Simulation summary

Within DFT (PBEsol), KLiMn3O6 (C2) (at 12 GPa) is found to have a largest spin moment on one atom of 3.363 μB. Within MACE-MPA-0 (machine-learned potential), Li2MnCoP2 (P-4m2) (+0.5% biaxial strain in the (001) plane) (remark: without LO-TO splitting) is found to have a highest zone-center phonon of 359 cm-1. Si2CGe (P3m1) (-3.6% uniaxial strain along [0001]) was studied in WC, where its density of states within about 0.2 eV of the Fermi level equals 0.195 states/eV per atom and its mean Fermi velocity equals 4.499 10⁵ m/s. A sheet of GeSe was studied in HSEsol, where its theoretical band gap equals 3.0 eV. In8SeS4Te3 (Cmm2) (-1.5% uniaxial strain along [001]) was studied in DFT (PBEsol), where its energy relative to the unstrained cell equals 0.697 meV/atom and its uniaxial stress, positive in tension equals -0.549 GPa. Cd4SSeTe2 (Pm) was studied in optB88-vdW (remark: without LO-TO splitting), where its highest zone-center phonon equals 245 cm-1. Mn2Bi2Pb4O13 (Imm2) was studied in PBE+U, where its formation energy equals -1.5 eV/atom. Within MACE-MPA-0 (machine-learned potential), Hf3N2O3 (Cmcm) (+1.5% uniaxial strain along [001]) is found to have an energy relative to the unstrained cell of 2.216 meV/atom and a uniaxial stress, positive in tension of 3.289 GPa.